We ran RPBE//rev-vdW-DF2 on the reaction SiH2I2* → SiH2I* + I* on Si-terminated C54-TiSi2(111) precovered with 3.7 N(CH3)2 per nm² (1.36 nm² cell) (remark: not checked against measurements; it may split as it lands) and found that its reaction energy with each species adsorbed separately is 0.66 eV.
When H₂(ads) → 2 H(ads) on the Rh(211) surface with a preadsorbed MeCp coverage of 2.2 nm⁻² (supercell area of 1.78 nm²) is calculated with r2SCAN+rVV10//rev-vdW-DF2 (remark: not checked against measurements; an adsorbed state may be short-lived; it may split as it lands; the slab's lower magnetic state isn't used), the reaction energy with each species adsorbed separately is -0.67 eV.